First-principles data

crystal & space group & method & result \\
\hline
SrGa2Te4 & I422, No. 97 & HSE06+SOC & Seebeck coefficient S_a of the undoped material at 600 K -463 μV/K; Seebeck coefficient S_a of the undoped material at 900 K -316 μV/K; intrinsic Seebeck coefficient along the c axis at 600 K 25 μV/K; intrinsic Seebeck coefficient along the c axis at 900 K -48 μV/K \\
hexagonal hafnium diboride & - & HSE06+SOC & thermopower S (undoped, T = 300 K) -10 μV/K; thermopower S (undoped, T = 600 K) -20 μV/K; thermopower S (undoped, T = 900 K) -29 μV/K \\